DFT results

According to HSE06, a Sb-substituted Ge dangling-bond site (two Ge and one O back-bonds) near the GeO2/Ge(001) interface (0.8 Å into the Ge from interface 1) (remark: one site in one model; not checked against measurements) has a passivation reaction energy (negative if exothermic) exchanging atoms with rhombohedral Sb and Ge (Fermi level at mid-gap of Ge) of -0.37 eV.